First-principles data

r2SCAN on r2SCAN+rVV10 geometries gives a surface N atom (bonded to 2 H and Si, and to F of the adsorbate; donating an H bond to F; level with the adsorbate-free surface's top heavy atom) beside reacted ClF3 (split into ClF2 (with no bond to the surface) and F (on N)) on (0001)-oriented β-Si<sub>3</sub>N<sub>4</sub> with surface concentrations of 6.0 × 10¹⁴ NH<sub>2</sub>/cm² and 6.0 × 10¹⁴ NH/cm² (0.67 nm⁻² coverage) (remark: other products may be lower; less sure, as electrons probably drifted into a level that the hole pulls down) a Q<sub>Bader</sub> of N (final state, incl. core-hole charge) of -0.90 e.